α-cristobalite-type SiO2(101) with 4.9 CH3/nm² attached to surface silicon atoms, O atom (in C5H8O2; bonded to C, and to Si of the surface; accepting an H bond from O) of reacted acetylacetone (enol) (turned into C6H11O2 (with CH3 from the slab, on Si)), coverage 0.61 per nm² / r2SCAN+rVV10 (remark: other products may be lower) / r(O-C) 1.48 Å / O–Si bond length to the surface 1.64 Å / H-bond distance as acceptor, measured to the H on the donor O 1.94 Å / height relative to the topmost heavy atom of the surface before adsorption -0.5 Å